Calculated properties

Q: What does r2SCAN+rVV10 on rev-vdW-DF2 geometries give for an ordered monolayer of the phosphonic acid C10H6F17O3P (R-PO(OH)2 → RPO3* + H2, R = 1H,1H,2H,2H-perfluorodecyl) on clean copper (111) surface (coverage 3.64 molecules nm⁻², 2 per surface cell) (remark: this kind of calculation missed its lab check; such changes were mostly too negative)?
A: The Φ_coated − Φ_uncoated is 1.28 eV.